DFT results

When Ti3W2Rh (I4/mmm) (I4/mmm order with 67% unlike pairs) is calculated with LDA (remark: doubtful: it includes the strain energy of another functional's geometry), the E$_{f}$ is -0.28 eV per atom.

We ran PET-OMAD-S (machine-learned potential) on monoclinic Si$_{8}$TaW$_{3}$ (C2/m, #12) and found that its E$_{f}$ is -0.45 eV per atom.